Simulation summary

Formula & System & Method & Remark & Shortest B-Al distance from the solute [Å] & QTAIM charge of the B solute [e] & Voronoi volume V_V of solute B [Å³] \\
\hline
interstitial B at the metastable form of the coincidence interface of RuAl(110) with O-terminated α-quartz SiO2(0001) & most stable site, one solute atom per 1.26 nm², matched at 10:6 surface cells, rotated by 0°, SiO2 strained by 1.1% and -1% & DFT-r2SCAN & an idealized interface, with no sites tried inside the SiO2; the partner has distorted; the clean interface may be only metastable; may not be fully relaxed; the host has moments that may be an artifact; the interface was relaxed in a higher electronic state & 2.50 & -0.09 & 10.9 \\